Calculated properties

| Crystal | Space group | System | Theory | Remark | Result |
|---|---|---|---|---|---|
| bare monoclinic HfO2(-111) | - | one impact of a neutral 5 eV H atom, incident along the normal, on a line that passes 0.80 Å from O 1.2 Å below the top and 1.59 Å from Hf 1.2 Å below the top, slab at 0 K, depths below the host's highest atom, negative above it | r2SCAN molecular dynamics | one trajectory, not a mean | nearest-neighbor distance dNN of the projectile at 0.3 fs 3.15 Å; nearest-neighbor distance dNN of the projectile at 2.3 fs 2.76 Å; nearest-neighbor distance dNN of the projectile at 4.3 fs 2.22 Å; nearest-neighbor distance dNN of the projectile at 6.3 fs 1.65 Å; nearest-neighbor distance dNN of the projectile at 8.5 fs 1.16 Å; nearest-neighbor distance dNN of the projectile at 11.7 fs 0.92 Å |
| gas-phase abstraction Ru(acac)3 + OH → Ru(CH3C(O)CHC(CH2)O)(acac)2 + H2O | - | acac: acetylacetonate | ωB97X-D3(BJ) | - | transition-state entropy relative to the separated reactants at 298 K and 1 bar for the triplet pathway -153.5 J/(mol K); zero-point energy contribution to the activation enthalpy relative to the separated reactants on the triplet pathway -3.7 kJ/mol |
| β-ZrF4(100) | - | reaction Zr* + 4 F* + 4 CH3COOH(g) → Zr vacancy + Zr(CH3COO)4(g) + 4 HF(g) at a top Zr atom (originally bonded to 6 F), 1.54 nm² cell | ωB97M-V//r2SCAN+rVV10 | r2SCAN+rVV10 missed its lab check on which materials etch | overall reaction energy per atom removed 3.82 eV |
| gas-phase dissociative ionization e⁻ + InMe2(SMe) → InMe2 + SMe⁺ (rearranged) + 2 e⁻ | - | - | B2GP-PLYP-D3(BJ)//ωB97X-D3(BJ) | not checked against measurements | thermochemical reaction threshold ΔE(0 K) 11.03 eV |
| the gas-phase protolysis MoBr4 + HCl → MoBr3Cl + HBr | - | - | ωB97X-D3(BJ) | - | r(Mo–Cl) for the bond formed in the first product 2.22 Å; Mayer's bond order for the new molybdenum-chlorine bond in the first-listed product 1.13; first product's Hirshfeld charge on molybdenum 0.52 e; d(H–Br) of the new bond in the second product 1.42 Å; H–Br Mayer bond order in the second product (new bond) 0.99 |
| a-Ta₂O₅ (4.7 OH/nm²) | - | Mo atom (bonded to 2 O and 2 Cl, and to 2 O of the surface) of intact adsorbed MoO2Cl2, coverage = 0.79/nm2 | r2SCAN on r2SCAN+rVV10 geometries | one small patch, and a learned potential made the glass; the surface is metastable, as it has a lower form | ground-state QTAIM charge of Mo 2.61 e |
| gaseous BCl2(OH2) | - | name: aquadichloroboron | binary-encounter-Bethe (BEB) theory on Hartree-Fock orbitals with an ωB97M-V threshold | this method missed its lab check | peak total electron-impact ionisation cross-section 10.6 Å² |
| amorphous indium gallium zinc oxide with an atomic ratio of In:Ga:Zn = 1:3:6 | - | O atom (bonded to 4 Zn at 1.94 to 2.00 Å), pristine structure from quench run 5 | LAK on r2SCAN geometries | such values missed their lab check; a learned potential made the glass | C_Q (e²qQ/h) of ¹⁷O 1.51 MHz |
| rutile GeO2 | P42/mnm | Mo on Ge's site, net spin 1 μB at charge +1 and 2 μB at charge 0 | HSE06 hybrid DFT | such energies were too low in their lab check | Eem for electron capture at q = +1 (vertical, if radiative) 0.46 eV; E_opt (vertical), electron photoionization to the conduction band from charge 0 2.16 eV; vertical optical emission energy, defect to valence band, charge 0 before capture 1.61 eV; vertical absorption energy for exciting a valence band electron to the defect at charge +1 3.31 eV |
| a-In-Ga-O (cation ratio In:Ga = 1:5) | - | O atom (bonded to 3 Ga; 3.42 Å from the defect) at interstitial H (charge +1; as a hydroxyl; nearest metals Ga at 2.5 Å, Ga at 2.6 Å, In at 2.8 Å, Ga at 2.8 Å and Ga at 2.8 Å) | LAK on r2SCAN geometries | such values missed their lab check; a learned potential made the glass; includes a lasting rearrangement of the glass | C_Q (e²qQ/h) of ¹⁷O 4.71 MHz |
| hydroxylated hexagonal La₂O₃(0001) (10.0 OH/nm²) | - | Zr atom (in C6H18N3Zr; bonded to 3 N, and to 3 O of the surface) of the adsorbed product of the step O-H* + Zr(NMe2)4 → O-Zr(NMe2)3* + HNMe2, coverage = 0.83/nm2 | r2SCAN+rVV10 | one of several forms of this termination; the surface is metastable, as it has a lower form; the product may have lower forms | Zr-N bond length (min) 2.11 Å; largest bond length d(Zr–N) 2.20 Å; d_min(Zr_ads–O_surf) 2.00 Å; max. Zr-O bond length (adsorbate-substrate) 2.46 Å; vertical distance above the highest heavy atom of the adsorbate-free surface 1.3 Å |
| Cu₃Al | Pmmn, orthorhombic | freestanding [001]-oriented nanowire, 0.64 nm in diameter,, transport along the wire at 300 K, repeat unit Al₃Cu₉ (12 atoms), axes chosen so that a is shorter than b | r2SCAN meta-GGA | not checked against measurements; partly reconstructed from the ideal cut; another spin state competes | ballistic conductance Gb with EF shifted by -0.2 eV 3.05 G₀; ballistic conductance Gb with EF shifted by -0.1 eV 3.22 G₀; ballistic conductance Gb with EF shifted by +0.1 eV 2.76 G₀; ballistic conductance Gb with EF shifted by +0.2 eV 3.08 G₀ |
| outward diffusion of O at the Pd(111) surface | - | the most weakly bound atom of an adsorbed layer of 5.0 O atoms/nm² (3 per cell), with the others left on the surface, from its most stable site 2.15 to 4.3 Å deep to that up to 2.15 Å deep | rev-vdW-DF2 | not checked against measurements | zero-point-exclusive overall barrier height 0.98 eV; zero-point vibrational energy (ZPVE) correction to the barrier height -0.02 eV; attempt frequency at 300 °C 7e+12 s⁻¹ |
| rhodium aluminide | Pm-3m, cubic | germanium on the aluminum site | optB86b-vdW on r2SCAN geometries | not checked against measurements | solution energy of Ge relative to bulk Ge and bulk Al 1.79 eV |
| amorphous Ga-Zn oxide (Ga:Zn = 1:2) | - | O atom (bonded to 1 Ga and 2 Zn at 1.82 to 2.00 Å), defect-free, quenched sample 7 | r2SCAN with semicore states | such values missed their lab check; a learned potential made the glass | C_Q (e²qQ/h) of ¹⁷O 2.39 MHz |
| gaseous SiH3(StBu) | - | name: (tert-butanethiolato)silane | G0W0@ωB97X-D3(BJ)//ωB97X-D3(BJ) | - | binding energy of occupied level 1, counted from the highest, with levels of like energy grouped 9.1 eV; binding energy of occupied level 2, counted from the highest, with levels of like energy grouped 10.7 eV; binding energy of occupied level 3, counted from the highest, with levels of like energy grouped 11.5 eV; binding energy of occupied level 4, counted from the highest, with levels of like energy grouped 12.4 eV; binding energy of occupied level 5, counted from the highest, with levels of like energy grouped 12.6 eV; binding energy of occupied level 6, counted from the highest, with levels of like energy grouped 12.9 eV |
| amorphous Ga2O3 | - | one Kr atom | PBE0-D3(BJ) on r2SCAN+rVV10 geometries | not checked against measurements; a learned potential made the glass; in some cells a lower path may be missing, or the barrier is only a lower bound for its path | median of ETS − E_gas for permeation over 5 cells (TS: highest point of the easiest path through the glass, gas: free-gas reference state) 4.78 eV; median diffusion activation energy ED (5 cells, maximum along the most favourable pathway through the glass, measured from the most stable site) 3.52 eV |
| a-Ga-Zn-O (cation ratio Ga:Zn = 2:1) | - | Zn atom (bonded to 5 O at 1.94 to 2.50 Å), pristine structure from quench run 5 | LAK on r2SCAN geometries | such values missed their lab check; a learned potential made the glass | ⁶⁷Zn C_Q 25.6 MHz |
| clean rhodium (111) surface | - | ordered monolayer of the phosphonic acid C6H2F5O3P (R-PO(OH)2 → RPO3H* + ½ H2, R = pentafluorophenyl), coverage 4.02 molecules nm⁻², 2 per surface cell | optB88-vdW on rev-vdW-DF2 geometries | not checked against measurements | reaction energy per molecule relative to the uncoated surface and gas-phase molecules (negative = favorable) -2.27 eV |
| Gd-doped polar orthorhombic Hf₀.₅Zr₀.₅O₂ (Pca2₁) with Gd on 6.25% of cation sites and charge-compensating vacancies on 1.56% of O sites | - | (001) thin film, in-plane biaxial strain +2%, one Hf₁₅Zr₁₅Gd₂O₆₃ quasirandom supercell, homogeneous ferroelectric switching along the Pbcm path in which O²⁻ penetrates the cation planes | DFT (PBEsol) | not checked against measurements | polarization switching barrier 151.0 meV per formula unit; energy of the switched state relative to the initial state, with the dopant sites unchanged 4.7 meV per formula unit; Ps = ΔP/2 along the c axis 68.6 μC/cm² |
| a-In-Zn-O (cation ratio In:Zn = 1:1) | - | In atom (bonded to 6 O; 2.71 Å from the defect) at interstitial H (charge +1; as a hydroxyl; nearest metals In at 2.6 Å, In at 2.7 Å, In at 2.7 Å, In at 2.8 Å and In at 2.9 Å) | r2SCAN meta-GGA | not checked against measurements; a learned potential made the glass; without the cell's charged background, about 0.2 eV higher per unit of positive charge; with the core hole its sign may differ | initial-state contribution to the In 1s binding energy shift from the average over In atoms in the defect-free film 0.04 eV; defect-induced initial-state shift in the In 1s binding energy of the same atom -0.07 eV |
| gallium arsenide | F-43m, cubic | Si_As at the As core of the perfect 60° dislocation, Burgers vector 1/2⟨110⟩, line along ⟨110⟩, glide plane (111), core structure: glide set, with a 5/7 ring and a single period, one defect per 16.0 Å of line | r2SCAN meta-GGA | - | nearest-neighbor distance of Si in bulk, q = -1 2.37 Å; net charge on the silicon atom from Löwdin population analysis, for the bulk defect with total charge -1 -0.07 e |
| product complex of the gas-phase protolysis Rh(EtCp)(CO)2 + N2H4 → Rh(NH2NH)(CO)2 + EtCpH | - | singlet; EtCpH: 1-ethylcyclopentadiene | ωB97X-D3(BJ) | - | H–C separation for the bond created by the reaction 1.11 Å; Mayer bond order for the hydrogen–carbon bond established in the course of the reaction 0.91 |
| AlN(0001), with OH on three in four of the top Al atoms and H2O on the rest, after adsorbing 4.0 HF per nm² | - | 1.00 nm² cell | r2SCAN+rVV10 | a rebuilt layer, which a real surface needn't reach; from a provisional projection; the polar slab has an unscreened field; the starting surface has a lower form | average H–N ICOHP of added H bonded to 1 N -9.09 eV; ICOBI bond index of the H–N bonds, averaged over added H with N coordination number 1 0.81 |
| hexagonal InN (P63mc) in which Te substitutes for 1.39% of the N (dopant concentration 4.5×10²⁰ cm⁻³) | - | periodic dopants in the neutral charge state, lattice vectors of the r2SCAN-relaxed undoped host, spin-orbit effects omitted | LAK on r2SCAN geometries | not checked against measurements | height of the Fermi level above the conduction band bottom 1.171 eV |
| a-Ga-Zn-O (cation ratio Ga:Zn = 1:1) | - | Zn atom (bonded to 3 O and 1 H; to 4 O without the defect; 1.67 Å from the defect) at an O vacancy holding two H (charge 0; as two H on metals; the missing O was bonded to 2 Ga and 1 Zn; nearest metals Ga at 1.7 Å, Ga at 2.9 Å, Ga at 3.1 Å, Zn at 3.6 Å and Ga at 3.7 Å) | HSE06 on r2SCAN geometries | such values missed their lab check; a learned potential made the glass; includes a lasting rearrangement of the glass | ⁶⁷Zn C_Q 11.9 MHz |
| a single Al adatom on Fe(100) | - | - | RPBE | the same calculation in r2SCAN+rVV10 missed its lab check on metal adatoms | adatom adsorption energy, E_ads = E(slab+atom) − E(slab) − E(atom) -3.480 eV |
| amorphous In-Zn oxide (In:Zn = 1:5) | - | Zn atom (neighbours O at 1.87, 1.92, 1.99 and 2.43 Å; nearest metal Zn at 2.60 Å; 2.4 Å from the defect) at interstitial H (charge +1; as a hydroxyl; nearest metals Zn at 2.4 Å, Zn at 2.4 Å, Zn at 2.5 Å, In at 2.7 Å and Zn at 2.7 Å) | LAK on r2SCAN geometries | such values missed their lab check; a learned potential made the glass | ⁶⁷Zn C_Q 45.5 MHz; asymmetry parameter η of the electric field gradient tensor 0.30 |
| fluorine transfer from adsorbed SiF₃N(CH₃)₂ to the Si-terminated HfSi(210) surface (b < c < a setting) to form adsorbed SiF₂N(CH₃)₂ | - | - | r2SCAN+rVV10//rev-vdW-DF2 | the same calculation in rev-vdW-DF2 missed its lab check; the barrier may be too low, as DFT didn't follow the whole path; DFT didn't follow the whole path | reaction barrier measured from the adsorbed reactant 0.31 eV; apparent activation energy relative to the gas-phase reactant -0.74 eV |
| amorphous indium gallium zinc oxide with an atomic ratio of In:Ga:Zn = 3:1:1 | - | O atom (neighbours Zn at 1.88 Å (which has 4 O), Zn at 1.97 Å (4 O), In at 2.09 Å (5 O)), quenched structure 6, no defects, broadening of 1 eV, energy axis shifted so the ZnO peak matches experiment | r2SCAN with a full core hole | not checked against measurements; a learned potential made the glass | maximum cross-section σ_max of the 1st of 3 O K-edge absorption peaks 0.67 Mb; O K-edge XAS peak cross-section (peak 2 of 3) 0.89 Mb; O K-edge absorption cross section at the 3rd of 3 peaks 0.62 Mb |
| boron nitride | F-43m, cubic | complex of carbon on the boron site and sulfur on the nitrogen site, charge +1, spin 1/2, about C3v symmetry, nucleus: B with 4 N at 1.54 to 1.56 Å, 2.28 Å from the atom with the most spin, mean of 3 alike | HSE06 hybrid DFT | in a test radical the isotropic part was over 25% off the all-electron value | isotropic component of the boron-11 hyperfine interaction 9.47 MHz; A_dip(¹¹B) (A∥ = A_iso + 2A_dip) 1.02 MHz |
| the reaction H2* → 2 H* on Al-terminated Al3Ta(110) precovered with 3.6 N(CH3)2 per nm² | - | 1.4 nm² cell | RPBE//rev-vdW-DF2 | not checked against measurements | ΔEr (each adsorbed species calculated separately) -0.33 eV |